Calculated properties

amorphous Hf45Ti37Al18 oxide / r2SCAN with HSE06's shift (remark: a learned potential made the glass) / computed Tauc gap: 4.32 eV / refractive index at 633 nm: 2.131